First-principles data

[PBEsol+D3(BJ)] AgAuSnS2Te in Cc: calculated band gap = 0.6 eV
[HSE] Mg4NiAu2 in R-3m (remark: doubtful: it includes the strain energy of another functional's geometry): formation energy = -0.4 eV/atom
[HSE] KBiSe₂ in R3m, (112̄0) slab, film thickness 8.4 Å: surface energy = 0.3 J/m2
[GGA-PBEsol] Y2RuNi3P4 in P-4m2, Sb substituting for P (site 2 of 3), 1 in 16: density of states within about 0.4 eV of the Fermi level = 0.448 states/eV per atom
[r2SCAN+rVV10] BaSrCa₂Pt in P4/mmm, neutral calcium-on-barium antisite, 30-atom host supercell: density of states within about 0.4 eV of the Fermi level = 0.728 states/eV per atom
[MGGAC] LaFe₂Si in R3m, neutral silicon vacancy, 32-atom host supercell (remark: doubtful): net spin moment of the cell = 32.08 μB
[GGA-PBEsol] Rb₂HOCl in P2₁/m, (010) slab, film thickness 8.8 Å: ionization potential = 4.8 eV
[GGA-PBEsol] SrCa₄Ag₂ in P2₁/m, (100) slab, film thickness 7.7 Å: work function = 3.0 eV
[r2SCAN+D3(BJ)] HfZrNbS₆ in P312, isolated sheet, 1-layer: calculated band gap = 0.0 eV
[EAM (force field)] Ni₃Fe in P4/mmm, (110) slab, film thickness 3.5 Å: surface energy = 1.9 J/m2
[r²SCAN] Fe₂Pd₈Au in C2/m, (110) slab, film thickness 11.2 Å: magnetic moment = 0.8 μB/atom
[HSE] Y2CN2O2 in P-3m1: calculated band gap = 5.2 eV